(101) surface of α-cristobalite SiO<sub>2</sub> with a single-silanol density of 4.9 nm⁻², C atom (in C12H30HfN3; bonded to 2 H, N and C; one of 6 alike) of the adsorbed product of the step O-H* + Hf(NEt2)4 → O-Hf(NEt2)3* + HNEt2, surface coverage 0.61 nm⁻² | HSE06 ΔSCF on r²SCAN+rVV10 geometries (remark: its lab check passed, but had no case like this; the product may have lower forms) | C 1s BE (vs. E<sub>vac</sub> of the adsorbate-free surface, one-point calibration to experiment): 290.57 eV